At the r²SCAN level, hexagonal Hf3Ni2Zn3 (P-62m) shows a bulk elastic modulus of 134 GPa. According to r²SCAN, orthorhombic Pd5Al2 (Ibam) has a mean Bader atomic volume of palladium of 18.2 Å3 and a mean Bader atomic volume of aluminum of 6.1 Å3. At the r²SCAN level, cubic YPt4In (F-43m) shows a N_4d(E_F) of Y in states/(eV·Y atom) of 0.34, a N_5d(E_F) of Pt in states/(eV·Pt atom) of 0.45, a N_5s(E_F) of In in states/(eV·In atom) of 0.056 and a N_5p(E_F) of In in states/(eV·In atom) of 0.65. At the r2SCAN+rVV10 level, monoclinic C4H8I2N4Zn (P2_1/c) shows a nearest-neighbour bond length d(N–H) of 1.02 Å, a nearest-neighbour bond length d(C–H) of 1.09 Å, a nearest-neighbour bond length d(C–N) of 1.32 Å, a nearest-neighbour bond length d(Zn–N) of 2.01 Å and a nearest-neighbour bond length d(Zn–I) of 2.56 Å. According to r²SCAN, triclinic InGa3O6 (P-1) has a dE_g/dP of 45.9 meV/GPa, a theoretical slope of E_g versus the natural logarithm of volume of -7.46 eV, a theoretical direct band gap deformation potential ∂E_g,dir/∂ln V of -7.56 eV and a modulus of hydrostatic compression of 163 GPa. According to r2SCAN+rVV10, rhombohedral EuSn3I8 (R-3m) has an energy separation between the spin-up and spin-down valence band maxima of 1.67 eV and a CBM offset between the two spin channels of 0.00 eV. At the r2SCAN+U level, orthorhombic Ca2AgCoF8 (Cmmm) (remark: metallic, and in good metals electrons carry most of the heat) shows a Pugh ratio (K/G) of 2.92, a longitudinal sound velocity v_L of 5.16 km/s, a transverse acoustic velocity of 2.50 km/s, an average sound speed v_avg of 2.81 km/s, a Θ_D of 343 K and a κ_ph,min of 0.95 W/(m·K). At the r2SCAN+rVV10 level, monoclinic Na(H3PO4)(HSO4) (P2_1) shows a dE_g/dP of 122 meV/GPa, a theoretical slope of E_g versus the natural logarithm of volume of -3.56 eV, a theoretical direct band gap deformation potential ∂E_g,dir/∂ln V of -3.53 eV and a modulus of hydrostatic compression of 29.1 GPa. According to r²SCAN, cubic Ba2ZnSn (Fm-3m) has an elastic tensor component C11 of 47.7 GPa, an elastic tensor component C12 of 16.1 GPa and an elastic tensor component C44 of 20.8 GPa. According to HSE, rhombohedral La2CuPdO6 (R-3) has a maximum absolute site-projected moment within Cu spheres of 0.77 Bohr magnetons. According to HSE, monoclinic KBiW2O8 (C2/c) has a theoretical minimum direct energy gap of 3.98 eV, a theoretical band gap including spin-orbit coupling of 3.56 eV and a theoretical smallest same-k valence-to-conduction gap with SOC of 3.74 eV. At the r2SCAN+U+rVV10 level, monoclinic CsFeH3CP2O10 (P2_1/c) shows a net magnetization of 0.00 μ_B/atom. At the r2SCAN + SOC level, tetragonal NaAgAl2Te4 (I-4) shows a spin-orbit splitting energy Δ_0 of the valence band of 0.71 eV, a magnitude of the valence-band spin splitting of 33 meV, a VB spin-splitting coefficient α of 0.40 eV Å and a spin splitting of the conduction band of 0.00 meV. According to r²SCAN, orthorhombic Ti (Fmmm) has an elastic tensor component C11 of 137 GPa, an elastic tensor component C12 of 123 GPa, an elastic tensor component C13 of 71.8 GPa, an elastic tensor component C22 of 135 GPa, an elastic tensor component C23 of 37.0 GPa and an elastic tensor component C33 of 168 GPa. At the r2SCAN shifted to the HSE06 gap level, rhombohedral Ra3Cu2H8 (R-3m) shows a direct absorption onset at α = 1 μm⁻¹ of 3.22 eV, a theoretical offset of the absorption onset above the band gap of 0.41 eV, a direct absorption onset at α = 10 μm⁻¹ of 3.30 eV, a direct contribution to the absorption coefficient at 589 nm of 0.00 per μm and an ideal PCE at 0.5 μm absorber thickness (direct transitions only) of 2.3 %. At the r²SCAN level, Ti4AsN2 (Cmcm) shows a N quadrupolar coupling magnitude of 0.607 MHz and a highest N NQR frequency of 0.562 MHz.